Al2BN3, nanosheet | PW91 | electron affinity (EA) 2.14 eV
R-niobium(V) oxide (C2/m), (100) surface plane, film thickness 12.9 Å | PBEsol | electron affinity (EA) 4.33 eV [expt.: Nb2O5 (phase not stated): electron affinity = 4.25 eV (from conduction band minimum versus vacuum)]
trigonal ordered Ge0.75Si0.25 (P3m1), (11-20) surface plane, slab thickness 6.0 Å, H-passivated | r2SCAN | electron affinity (EA) 3.02 eV
orthorhombic BiTaTe4 (Pmn21), (100) surface plane, film thickness 7.7 Å | PBEsol | electron affinity (EA) 4.34 eV